DFT results

[r2SCAN with HSE06 band edges] β-Ga2O3 (C2/m), interstitial Co, with the pure elements as reservoirs (remark: a lower state may be missing; not checked against measurements): E_form (E_F at midgap) = 1.48 eV, stable charge state q at midgap E_F = 2 e